Computed values

The (001) surface plane of arsenopyrite FeAsS (t_film = 7.9 Å) was studied in MACE-MPA-0 (machine-learned potential), where its surface energy per unit area equals 1.20 J/m². Within DFT-r2SCAN, the (001) surface plane of Ta3GeSi5 [C2, #5] (t_film = 19.9 Å) (remark: doubtful: it includes the strain energy of another functional's geometry) is found to have a surface energy per unit area of 2.51 J/m². Within SevenNet-l3i5 (machine-learned potential), the (10-10) surface of LiC6 [P6/mmm] (7.5 Å film) is found to have a surface energy per unit area of 2.78 J/m². Within DFT-PBEsol, the (110) surface plane of InN [F-43m, #216] (t_film = 8.8 Å) is found to have a surface energy per unit area of 1.47 J/m².